Computed values

When an O atom (bonded to 3 In and 1 Ga; 3.23 Å from the defect) at interstitial H (charge +1; as a hydroxyl; nearest metals Ga at 2.4 Å, In at 2.6 Å, Ga at 2.7 Å, Ga at 2.7 Å and In at 3.2 Å) in amorphous In-Ga-Zn oxide (In:Ga:Zn = 3:2:1) is calculated with LAK on r2SCAN geometries (remark: such values missed their lab check; a learned potential made the glass), the quadrupole coupling C_Q of ¹⁷O is 0.89 MHz.

When Ge hopping between interstitial positions in cuprite red copper oxide (path: the lowest for long-range travel, charge +2) is calculated with r2SCAN (remark: a rival form or path lies close; not checked against measurements), the migration barrier at a hydrostatic volume change of -1.5% is 0.186 eV, the migration barrier at a hydrostatic volume change of +1.5% is 0.360 eV, the migration barrier at -2% biaxial strain in the (001) plane in the most favourable orientation is 0.271 eV, the migration barrier at +2% biaxial strain in the (001) plane in the most favourable orientation is 0.316 eV, the migration barrier at -1% strain under uniaxial stress along [110] in the most favourable orientation is 0.276 eV and the migration barrier at +1% strain under uniaxial stress along [110] in the most favourable orientation is 0.278 eV.

When ZnO in the NaCl (B1) structure containing 16.7% lithium and 16.7% indium on the metal sites (zero stress, one Zn32Li8In8O48 special quasirandom structure (SQS)) is calculated with r2SCAN (remark: not checked against measurements), the lattice constant a is 4.317 Å.

We ran HSE06 on a Mn atom occupying a Ta lattice site (Mn_Ta) in ferroelectric lithium metatantalate (remark: this charge state isn't settled) and found that its distance from the Mn atom to its nearest neighbour, O (charge -4) is 2.06 Å and its displacement of the Mn atom from the lattice site (charge -4) is 0.01 Å.

We ran PBEsol on AlN in the NaCl (B1) structure containing 8.33% calcium and 8.33% tin on the metal sites (zero stress, one Al40Ca4Sn4N48 special quasirandom structure (SQS)) (remark: the same calculation in HSE06 missed its lab check) and found that its calculated band gap (counting any defect levels) is 3.07 eV.

We ran r2SCAN ΔSCF on r2SCAN+rVV10 geometries on a Si atom (in C6H18ClInSbSi2; bonded to 3 C and Sb; one of 2 alike) of the adsorbed product of the step O-InCl2* + Sb(SiMe3)3 → O-InCl(Sb(SiMe3)2)* + SiMe3Cl (earlier: InCl3 monomer binds at O-H and loses Cl as HCl) on hydroxylated α-cristobalite SiO2(101) (single silanols, 4.9 OH/nm²) (at a coverage of 0.61/nm²) (remark: its lab check passed, but had no case like this; the product may have lower forms; less sure, as electrons probably drifted into a level that the hole pulls down) and found that its core-level Si 2p3/2 binding energy (from the vacuum level of the adsorbate-free surface, calibrated to one measured line) is 105.66 eV, its core-level Si 2p3/2 binding-energy shift (relative to the substrate's own line) is -2.98 eV and its final-state (screening) part of the Si 2p3/2 shift (relative to the substrate's own line) is -1.12 eV.

When a Ta atom (in C12H29N3Ta; bonded to 3 N, and to 2 O of the surface) of the adsorbed product of the step O-H* + Ta(NtBu)(NEt2)3 → O-Ta(NtBu)(NEt2)2* + HNEt2 on a-HfO2 functionalized with OH at 6.7 groups/nm² (at a coverage of 0.84/nm²) is calculated with PBEsol ΔSCF on r2SCAN+rVV10 geometries (remark: its lab check passed, but had no case like this; one small patch, and a learned potential made the glass; its calibration, in a metal, may not carry over; the product may have lower forms; less sure for a transition metal in a compound), the core-level Ta 4f7/2 binding energy (from the vacuum level of the adsorbate-free surface, calibrated to one measured line) is 28.11 eV.

When an In atom (bonded to 6 O; 3.60 Å from the defect) at an O vacancy holding one H (charge -1; as H on metal; the missing O was bonded to 1 In and 2 Ga; nearest metals In at 1.7 Å, Ga at 1.9 Å, Ga at 2.4 Å, In at 3.2 Å and Ga at 3.4 Å) in amorphous ternary oxide containing indium and gallium in a mole ratio of 2 to 1 is calculated with r2SCAN (remark: such values missed their lab check, which had only other elements; a learned potential made the glass; it may ionize in a larger cell; metals trap two of the electrons, and in HSE06 such forms are almost never as stable as charge +1), the quadrupole coupling C_Q of ¹¹⁵In is 321 MHz and the field-gradient asymmetry η is 0.32.

When defect complex of an oxygen vacancy and an added sulfur atom near the a-HfO2/a-InGaZnO4 heterointerface (5.7 Å into the a-HfO2 from interface 1) is calculated with r2SCAN (remark: one site in one model; shallow levels aren't counted; the passivant doesn't stay bonded at the defect; includes a wider rearrangement of the stack; a more oxidized form may be more stable), the stable charge across the gap of amorphous InGaZnO4 is 6 e.

When the reaction Mg-O + NH3 → Mg-NH2 + H-O of one molecule with one Mg-O bond in glassy MgSiO3 (one representative site: d(Mg–O) = 2.09 Å, attacked Mg neighbors 5 O, leaving O neighbors 1 Si + 3 Mg, ∠Mg–O–X = 91°, 95°, 104° from this bond) is calculated with r2SCAN+rVV10 (remark: this method missed its lab check on reaction energies; a learned potential made the glass; other bonds change too; the search is unsure in glasses with a metal), the free energy of reaction (each gas at 1 bar, 25 °C) is 2.75 eV, the free energy of reaction (each gas at 1 bar, 400 °C) is 3.40 eV and the free energy of reaction (each gas at 1 bar, 900 °C) is 4.22 eV.

We ran ωB97M-V//ωB97X-D3(BJ) on the gas-phase protolysis SiCl(CH3)3 + CH3SH → SiCl(CH3)2(SCH3) + CH4 (remark: this method missed its lab check on activation energies) and found that its activation enthalpy at 298 K (from separated reactants, singlet path) is 213.5 kJ/mol.

We ran HSE06 ΔSCF on a Si atom (bonded to 3 O at 1.63 to 1.65 Å and 1 Si at 2.47 Å; 1.4 Å from the defect's centre; 5.9 Å into the amorphous SiO2 from the other interface) at an O vacancy (charge 0; 5.6 Å into the amorphous SiO2 from the interface) in a stack of SiO2 on (001)-oriented Si0.75Ge0.25 strained to match the silicon lattice (remark: atoms' shifts narrowly missed their lab check; one small model of the interface; the alloy is an ordered stand-in; the frozen core made Si's shifts 12% too large in test molecules) and found that its core-level Si 2p binding-energy shift (relative to the same atom without the defect) is -0.57 eV.

We ran harmonic transition-state theory on optB88-vdW//rev-vdW-DF2 on the bond scission of adsorbed Ni(CO)4 that gives Ni(CO)3* and CO* on the Al-terminated (10-11) surface of Ni2Al3 (remark: the same calculation in rev-vdW-DF2 missed its lab check on barriers) and found that its log10 of the forward rate constant in s⁻¹ (200 °C) is 9.5, its log10 of the forward rate constant in s⁻¹ (300 °C) is 10.0, its log10 of the forward rate constant in s⁻¹ (400 °C) is 10.3 and its log10 of the reaction probability per collision from the gas (300 °C) is 0.0.

When an O atom (bonded to 1 In, 1 Ga and 1 Zn; 2.78 Å from the defect) at an O vacancy holding two H (charge +2; as one H on metal and a hydroxyl; the missing O was bonded to 2 Ga and 1 Zn; nearest metals Ga at 1.6 Å, Zn at 2.7 Å, Ga at 2.8 Å, Ga at 2.8 Å and Ga at 3.1 Å) in amorphous In-Ga-Zn oxide (In:Ga:Zn = 1:2:1) is calculated with HSE06 on r2SCAN geometries (remark: such values missed their lab check; a learned potential made the glass), the quadrupole coupling C_Q of ¹⁷O is 3.66 MHz.

When an Na atom dissolved interstitially in amorphous W64B20N16 (starting positions at the largest voids, after relaxation, mean over sites) is calculated with PBEsol on r2SCAN geometries (remark: not checked against measurements; a learned potential made the glass), the solution energy (against bulk Na) is 2.67 eV.

We ran optB88-vdW//rev-vdW-DF2 on the reaction SiH3CH3* → CH3* + SiH3* on Si-terminated CoSi2(111) precovered with 1.3 iPr-amd per nm² (1.49 nm² cell, iPr-amd: N,N'-diisopropylacetamidinate) (remark: the same calculation in rev-vdW-DF2 missed its lab check on clean surfaces' barriers) and found that its activation barrier from the adsorbed reactant is 1.94 eV, its reverse activation barrier from the separately adsorbed products is 2.28 eV and its energy of the transition state relative to the gas-phase reactant is 1.56 eV.

When the gas-phase reaction Hf(CH3)2Cp2 + cyclo[OSiH2OSiH2OSiH2OSiH2] → Hf(OSiH2OSiH2OSiH2OSiH2(cyclo[CHCHCHCHCH]))(CH3)2Cp (second reactant: a molecular model of a siloxane ring of four Si; surface modeled: silica) is calculated with r2SCAN-D4//ωB97X-D3(BJ) (remark: not checked against measurements; another of the model's groups binds in the highest saddle, which may lie too low), the activation enthalpy at 298 K (from separated reactants, singlet path) is 148.1 kJ/mol.

We ran r2SCAN on r2SCAN+rVV10 geometries on the reaction La-O + CH3OH → La-OCH3 + H-O of one molecule with one La-O bond in glassy LaAlO3 (one representative scissile bond (2.33 Å), attacked La centre bound to 7 O, leaving-group O bound to 1 Al and 2 La at 98° and 131° to the scissile bond) (remark: barely checked against measurements; a learned potential made the glass; other bonds change too; probably about 0.2 eV too low, to judge by coupled cluster on molecules; the search is unsure in glasses with a metal; the attacked bond doesn't fully break; a higher saddle may lie on the way) and found that its activation barrier (from the molecule's lowest state beside the bond) is 0.94 eV.

We ran r2SCAN on Ge on W's site in amorphous Ru46W28N26 (mean over sites) (remark: not checked against measurements; a learned potential made the glass; only 2 sites gave a value) and found that its substitution energy (against bulk Ge and bulk W) is 1.32 eV.

When a surface Al atom (bonded to F and 3 N; 1.7 Å below the adsorbate-free surface's top heavy atom; one of 3 alike) beside intact adsorbed AlMe3 on partially F-terminated AlN(0001) (three F to every four top Al atoms) (at a coverage of 1.00/nm²) is calculated with r2SCAN+rVV10 (remark: the slab has an unscreened polarization field; a bond of the surface opens), the bond length Al-F is 1.66 Å, the shortest bond length Al-N is 1.89 Å and the longest bond length Al-N is 1.90 Å.

We ran LAK on r2SCAN geometries on an O atom (bonded to 1 In and 2 Ga at 1.85 to 2.10 Å) in amorphous In-Ga-Zn-O (In:Ga:Zn = 1:4:1) (melt-quench model no. 6, without defects) (remark: such values missed their lab check; a learned potential made the glass) and found that its quadrupole coupling C_Q of ¹⁷O is 5.77 MHz.

We ran binary-encounter-Bethe (BEB) theory on G0W0 levels//ωB97X-D3(BJ) on gaseous IrOBr3 (name: tribromooxoiridium) (remark: not checked against measurements) and found that its electron-impact ionization rate coefficient (Maxwellian electrons, kT = 2 eV) is 5.9e-16 m³/s, its electron-impact ionization rate coefficient (Maxwellian electrons, kT = 3 eV) is 4.8e-15 m³/s, its electron-impact ionization rate coefficient (Maxwellian electrons, kT = 5 eV) is 3e-14 m³/s and its electron-impact ionization rate coefficient (Maxwellian electrons, kT = 10 eV) is 1.5e-13 m³/s.

We ran binary-encounter-Bethe (BEB) theory on Hartree-Fock orbitals with an ωB97M-V threshold on gaseous BH(NH2)2 (name: diaminoborane) (remark: this method missed its lab check) and found that its peak total electron-impact ionization cross section is 7.26 Å².

When the reaction MoCp(CO)2(NO)* → MoCp(CO)2* + NO* on Mo(321) precovered with 10.8 H per nm² (1.67 nm² cell) is calculated with harmonic transition-state theory on r2SCAN+rVV10//rev-vdW-DF2 (remark: the same calculation in rev-vdW-DF2 missed its lab check on clean surfaces' barriers; a lower path, on which other bonds change too, may exist; may be too fast, as any rise to the separated fragments isn't counted), the log10 of the reaction probability per collision from the gas (300 °C, if the layer doesn't block it) is 0.0.